Computed values

bare (110) face of In0.5Ga0.5As, C atom (in C2H6Ga; bonded to 3 H and Ga; one of 2 alike) of reacted GaMe3 (split into C2H6Ga (on As) and CH3 (on Ga)), adsorbate coverage of 0.69 per nm² by r²SCAN on r²SCAN+rVV10 geometries (remark: the alloy is an ordered stand-in; other products may be lower) => Bader effective charge of carbon in the ground state -0.45 e, C Bader charge (core-hole state, incl. hole charge) -1.26 e, adsorbate Bader electron gain in the core-hole state (overstates charge transfer) 0.29, peak-to-peak variation of the initial-state carbon 1s shift among like atoms 0.18 eV